1. reaction Mo(PhMe)2(g) + 3 H2(g) → Mo(s) + PhMe(g) + 7/2 C2H4(g): CCSD(T) with measured sublimation enthalpies reaction enthalpy at 298 K -0.18 eV
2. reaction Ru(CH2CHCHCH2)(PhEt)(g) + 16 O2(g) → Ru(s) + 12 CO2(g) + 8 H2O(g), PhEt: ethylbenzene: CCSD(T) with measured sublimation enthalpies reaction enthalpy at 298 K -71.55 eV